Calculated properties

crystal  symmetry  case  functional  remark  indium-115 isotropic HFC constant [MHz]  axial component of the ¹¹⁵In hyperfine tensor, (A∥ − a_iso)/2 [MHz]
bixbyite In₂O₃  -  (N_O + Mo_In) complex, charge +1, spin 1/2, on the In site with 6 O at a mean 2.19 Å, about C1 symmetry, nucleus: In with 6 O at 2.12 to 2.24 Å, 3.95 Å from the atom with the most spin  PBEsol on HSE06 geometries  not a gapped ground state in this method; the isotropic part lacks core polarization  126  1.36
InGaZnO₄  P2/m  (Sn_Ga + Li_Zn) complex, Ga and Zn ordered in rows, charge +1, spin 1/2, about C1 symmetry, nucleus: In with 6 O at 2.15 to 2.24 Å, 4.61 Å from the atom with the most spin  PBEsol on HSE06 geometries  the isotropic part lacks core polarization  -32.3  0.76
zinc-blende InP  F-43m  vacancy of P next to interstitial H, charge +1, spin 1/2, about Cs symmetry, nucleus: In with 4 P at 2.56 to 2.57 Å, 4.26 Å from the atom with the most spin  HSE06 hybrid DFT  this charge is never the stable one; the isotropic part lacks core polarization  116  5.98
GaN  -  (In_Ga + B_Ga) complex, charge +1, spin 1/2, about C1 symmetry, nucleus: In with 4 N at 2.09 to 2.16 Å, part of the defect, 3.83 Å from the atom with the most spin  r2SCAN on HSE06 geometries  the isotropic part lacks core polarization  -3.92  0.31